{"formula": "rhombohedral Al4PAs2Sb", "sg": "R3m", "case": "at a pressure of 1.5 GPa", "xc": "GFN1-xTB (tight binding)", "volume [A^3/atom]": 21.9}
{"formula": "monoclinic AgBi2PO6", "sg": "P2/m", "xc": "TASK", "CBM effective mass [m0]": 1.58}
{"formula": "tetragonal Mg3Sc2Os", "sg": "P4/mmm", "xc": "r2SCAN", "density ρ [g/cm³]": 4.648, "mean nearest-neighbour distance [Å]": 2.931, "cell length a [Å]": 3.238, "c-axis lattice parameter [Å]": 12.03, "average of the 8 shortest interatomic distances from the Os site [Å]": 2.754}
{"formula": "monoclinic Lu6In3PN2", "sg": "C2/m", "xc": "r2SCAN+SOC", "heat of formation [eV per atom]": -1.16}